DFT results

SevenNet-0 (machine-learned potential) run on AlZr3N [Cmcm, orthorhombic], -1.5% (001) biaxial strain, out-of-plane dimension fixed finished: E(ε) − E(0) = 7.333 meV per atom, direction-averaged in-plane stress σip (positive for tension) = -4.615 GPa